Simulation summary

reaction Ni(OAc)(g) + e⁻ → Ni⁻(g) + OAc(g)
functional: PBE0-D3(BJ)//ωB97X-D3(BJ)
remark: not checked against measurements
Eth (thermochemical, 0 K): 2.73 eV

F interstitial in amorphous In-Ga-Zn-O (In:Ga:Zn = 5:1:3), site where it relaxes to a fluoride ion in the -1 charge state, F coordinated to In (2.14 Å) and Zn (2.21 Å), Fermi level at the CBM, relative to ½F2
functional: HSE06
remark: a learned potential made the glass; not checked against measurements; one site in one model
formation energy at charge -1: -2.76 eV

dissociative ionization of gaseous Zn(CF3) to Zn + CF3⁺ + 2 e⁻ by electron impact
functional: CCSD(T)//ωB97X-D3(BJ)
remark: not checked against measurements
Eth (thermochemical, 0 K): 9.80 eV

Mo(110), with half a layer of O in threefold hollows (2×1), Al atom (bonded to 3 C, and to O of the surface) of intact adsorbed AlEt3, coverage 0.89 per nm²
functional: r2SCAN on r2SCAN+rVV10 geometries
remark: at best metastable, as a reacted form is lower
Bader atomic charge q(Al) in the electronic ground state: 2.31 e
final-state partial charge on Al from Bader analysis, including the charge of the core hole: 2.35 e
extra electrons in the adsorbate's Bader volumes with the core hole relative to the ground state (overestimate of charge transfer): 0.56